Computed values

compound & case & method & transition-state Al–N bond length for the bond being broken [angstrom] & magnitude of the imaginary frequency at the transition state in the rigid-slab approximation [cm⁻¹] & q_ads(TS), net Bader charge [e] & E_ZPE(TS) − E_ZPE(IS) [eV] \\
\hline
the reaction Al(N(CH3)2)(acac)* → Al(acac)* + N(CH3)2* on Al/Cu-terminated θ-CuAl2(101) & acac: acetylacetonate & rev-vdW-DF2 & 3.20 & 139 & 0.07 & -0.02 \\
reaction Al(iPr-amd)I* → AlI* + iPr-amd* on Al/Cu-terminated η2-CuAl(001) (axes b < c < a) & iPr-amd: N,N'-diisopropylacetamidinate & rev-vdW-DF2 & 2.89 & 73 & -0.82 & 0.02 \\